Simulation summary

octafluorocyclobutane adsorbed on Si(100)-(2×1), with one F on each dimer atom, undissociated, 0.85 molecules/nm² by ωB97M-V//r2SCAN+rVV10 (remark: not checked against measurements) => E_slab+ads − E_slab − E_ads,free -0.39 eV
HfCl4 on dehydrated amorphous SiO2 with strained, exposed Si and 1.4 free OH/nm², undissociated, 0.69 molecules/nm² by HSE06-D3//r2SCAN+rVV10 (remark: the same calculation in r2SCAN+rVV10 missed its lab check; one small patch, and a learned potential made the glass; the surface is metastable, as it has a lower form; at best metastable, as a reacted form is lower in r2SCAN+rVV10) => E_slab+ads − E_slab − E_ads,free -1.35 eV
XeF2 adsorbate on a bare m-HfO2(-111) slab, undissociated, 0.76 molecules/nm² by RPBE-D3//r2SCAN+rVV10 (remark: not checked against measurements; at best metastable, as a reacted form is lower in r2SCAN+rVV10) => E_slab+ads − E_slab − E_ads,free -0.65 eV
SiH2Me2 adsorbed on hydroxylated α-Al2O3(0001), with 15.3 bridging OH per nm², coverage 0.73 per nm², intact by rev-vdW-DF2//r2SCAN+rVV10 (remark: not checked against measurements) => E_slab+ads − E_slab − E_ads,free -0.37 eV